r²SCAN+rVV10 gives Pm-3m NiAl(110) on Fd-3m Ge(110) a shortest interatomic distance across the interface of 2.42 Å and an interfacial dipole energy of 0.265 eV.

r²SCAN+rVV10 gives Fm-3m HoTe(100) on Pnma Sb2Se3(100) a shortest interatomic distance across the interface of 2.69 Å and an interfacial dipole energy of -0.780 eV.